Simulation summary

Q: What does LAK on r2SCAN geometries give for an O atom (bonded to 1 Ga and 2 Zn; 3.38 Å from the defect) at an O vacancy (charge 0; the missing O was bonded to 2 In, 1 Ga and 1 Zn; nearest metals In at 1.9 Å, Zn at 2.0 Å, Ga at 2.0 Å, In at 2.1 Å and Zn at 3.3 Å) in amorphous InGaZnO4 (remark: such values missed their lab check; a learned potential made the glass)?
A: The nuclear quadrupole coupling constant C_Q of ¹⁷O is 4.44 MHz.

Q: What does HSE06 ΔSCF on r2SCAN+rVV10 geometries give for a Cl atom (bonded to Si of the surface) of reacted ZrCl4 (split into Cl3Zr (on O) and Cl (on Si)) on dried amorphous SiO2, with strained, exposed Si and 1.4 free OH per nm² (coverage 0.69 per nm²) (remark: its lab check passed, but had no case like this; one small patch, and a learned potential made the glass; the surface is metastable, as it has a lower form; other products may be lower)?
A: The chlorine 2p3/2 ionisation energy referred to the adsorbate-free surface's vacuum level after calibration against a single measured line is 206.01 eV.

Task: estimate the hybrid DFT (HSE06) result for Cu<sub>Hf</sub> in m-HfO<sub>2</sub> (charge +1, spin 1, about C1 symmetry, nucleus: O with 2 Hf at 2.06 to 2.09 Å and 1 O at 2.30 Å, 2.71 Å from the atom with the most spin) (remark: a lower, rearranged state exists; the ground state is unsure).
Answer: ¹⁷O A-tensor eigenvalue of smallest magnitude 33.7 MHz, oxygen-17 hyperfine interaction tensor eigenvalue with the middle absolute value 34.9 MHz, largest-magnitude principal value of the ¹⁷O hyperfine tensor -138 MHz and core spin-polarisation contribution to A<sub>iso</sub>(¹⁷O) 49.5 MHz

Q: What does rev-vdW-DF2//r2SCAN+rVV10 give for the reaction RuCp2 → Ru(C5H5)* + C5H5* (RuCp2 = bis(cyclopentadienyl)ruthenium) on OH-terminated amorphous Al<sub>2</sub>O<sub>3</sub> (7.2 OH nm⁻²) (supercell area of 1.11 nm²) (remark: r2SCAN+rVV10 missed its lab check on barriers; a higher saddle may lie on the way; one patch of a glass that a learned potential made; the saddle covers only part of the step; the saddle may be that of another motion; the slab has a lower form)?
A: The E<sub>a</sub> from the adsorbed state is 3.37 eV and the E<sub>TS</sub> − E(separated reactants) is 2.59 eV.

Q: What does r2SCAN+rVV10//rev-vdW-DF2 give for loss of H from cyclo[C(CH(CH<sub>3</sub>)<sub>2</sub>)CHCHC(CH<sub>3</sub>)(O)CHCH]* to the surface, giving cyclo[C(CH(CH<sub>3</sub>)<sub>2</sub>)CHCC(CH<sub>3</sub>)(O)CHCH]* + H*, on Ru(10-15) (remark: not checked against measurements)?
A: The reaction energy for separately adsorbed reactants and products is -0.26 eV.

Task: estimate the DD-PBE0 on HSE06 geometries result for Fe on Si's site in 4H-SiC (P63mc) (4H polytype, charge +2, spin 1, on the hexagonal site of Si, about C3v symmetry, nucleus: Si with 4 C at 1.87 to 1.93 Å, 3.11 Å from the atom with the most spin, mean of 3 alike) (remark: may be spin-contaminated; the isotropic part lacks core polarization).
Answer: ²⁹Si Fermi contact term -6.96 MHz and ²⁹Si anisotropic HFCC A<sub>aniso</sub> (A∥ = A<sub>iso</sub> + 2A_aniso) -1.34 MHz

Q: What does optB88-vdW//rev-vdW-DF2 give for the reaction Rh(hfac)(CO)2* → Rh(CF3C(O)CC(CF3)O)(CO)2* + H* on Rh(111) (hfac: hexafluoroacetylacetonate) (remark: the same calculation in rev-vdW-DF2 missed its lab check)?
A: The activation energy (E<sub>a</sub>) relative to the adsorbed reactant state is 1.49 eV and the transition-state energy relative to the gas-phase reactant is -1.92 eV.

Task: estimate the optB88-vdW on rev-vdW-DF2 geometries result for an ordered monolayer of the phosphonic acid C12H27O3P (R-PO(OH)2 → RPO3* + H2, R = dodecyl) on unmodified TiN (100) surface (packing density 3.2 molecules/nm², 2 per supercell) (remark: not checked against measurements).
Answer: SAM formation energy per molecule vs the unfunctionalized surface and gas-phase precursor (negative if exothermic) -4.55 eV

Task: estimate the r2SCAN+rVV10 result for the band of the skeletal bend at Si bonded to C, two O and Si (mixed with the skeletal bend at CH2 bonded to two C; the lower in wavenumber of 2 such; one mode per cell) at the reacting site after the step Si-H* + Si(nPr)(OMe)3 → Si-Si(nPr)(OMe)2* + MeOH on Si(100)-(2×1)-H phase with all dimers doubly occupied as H–Si–Si–H (simulation cell of 1.2 nm²) (remark: the product may have lower forms; less sure, as it couples to atoms that were held).
Answer: portion of the band attributable to the stated motion 43 %

Q: What does r2SCAN+rVV10 give for the reaction O-H* + MoO2Br2 → O-MoO2Br* + HBr on β-Si<sub>3</sub>N<sub>4</sub>(0001) surface terminated with 6.0 OH nm⁻² and 6.0 NH nm⁻² (supercell area of 1.50 nm²) (remark: not checked against measurements; the slab has a lower form)?
A: The energy change of reaction from isolated reactants to adsorbed products is -0.14 eV, the reaction energy from the separated reactants to the separated products is 0.11 eV and the desorption energy of the gaseous by-product is 0.25 eV.

Task: estimate the r2SCAN+rVV10//rev-vdW-DF2 result for O<sub>2</sub>(ads) on RuAl(100) with Al termination (remark: the same calculation in rev-vdW-DF2 missed its lab check on binding energies).
Answer: harmonic ΔG<sub>ads</sub> at 200 °C, 10 Pa -2.03 eV, harmonic ΔG<sub>ads</sub> at 300 °C, 10 Pa -1.79 eV and harmonic ΔG<sub>ads</sub> at 400 °C, 10 Pa -1.56 eV

Q: What does r2SCAN + Boltzmann transport give for orthorhombic Ru<sub>2</sub>Si (Pnma, no. 62) (remark: this method missed its lab check; the mean free path is too short for Boltzmann transport to be reliable)?
A: The ρ<sub>ph</sub> along the a axis at 295 K is 57.5 μΩ·cm, the electrical resistivity due to phonon scattering at 295 K, current along b is 25.9 μΩ·cm, the phonon-limited electrical resistivity along c at 295 K is 46.3 μΩ·cm and the ρ<sub>ph</sub>,avg at 295 K (average over directions) is 38.7 μΩ·cm.

Q: What does r2SCAN-D4/SMD//B3LYP-D4 with 12 explicit outer waters give for [Ru(H<sub>2</sub>O)<sub>6</sub>]³⁺ + C<sub>2</sub>H<sub>2</sub>N<sub>3</sub>⁻ ⇌ [Ru(C<sub>2</sub>H<sub>3</sub>N<sub>3</sub>)(OH)(H<sub>2</sub>O)<sub>4</sub>]²⁺ + H<sub>2</sub>O in water (ligand, in any protonation state: 1,2,4-triazole) (remark: the same calculation in ωB97M-V/SMD missed its lab check; the method's mean absolute error on like measurements is 1.9 log units)?
A: The log10 of the association constant at 25 °C is 19.6.

Task: estimate the rev-vdW-DF2 result for MoO2F adsorbed on Mo(110) precovered with 16.9 Si per nm² (1.12 nm² cell) (remark: the surface itself rearranges; the layer rearranges into a higher form than its reference, and a lower one may exist; an adsorbed state may be short-lived).
Answer: Bader charge on the adsorbate (net) -2.71 e, adsorption-induced work function shift Δφ 0.20 eV and wavenumber of the stiffest harmonic adsorbate mode 614 cm⁻¹

Task: estimate the vdW-DF2 result for H2S adsorbed on bare θ-TaN(0001), ending in Ta (coverage 1.12 per nm², reacted: split into S (on Ta) and 2 × H (on Ta), 2 S-H bonds opened) (remark: the same calculation in r2SCAN+rVV10 missed its lab check; the surface is metastable, as it has a lower form; other products may be lower).
Answer: adsorption energy of the reacted state relative to the gas-phase molecule (negative if exothermic) -5.62 eV

Task: estimate the PBE0-D3(BJ)//ωB97X-D3(BJ) result for the gas-phase dissociative electron attachment e⁻ + OsBr3 → OsBr2 + Br⁻ (remark: not checked against measurements).
Answer: thermochemical threshold at 0 K -0.51 eV